a-InGaZnO4 obtained at a quenching rate of 3 K ps⁻¹, In atom (neighbours O at 2.16, 2.23, 2.26, 2.27 and 2.29 Å; H at 1.80 Å; nearest metal Ga at 3.17 Å; 1.8 Å from the defect) at an O vacancy holding one H (charge -1; as H on metal; the missing O was bonded to 3 In; nearest metals In at 1.6 Å, In at 2.1 Å, In at 2.2 Å, Ga at 2.9 Å and Ga at 3.5 Å) | HSE06 ΔSCF on r²SCAN geometries (remark: not checked against measurements; a learned potential made the glass; metals trap two of the electrons, and in HSE06 such forms are almost never as stable as charge +1; without the cell's charged background, about 0.2 eV higher per unit of positive charge) | In 3d core-level binding energy shift relative to the In average in the defect-free film: 0.00 eV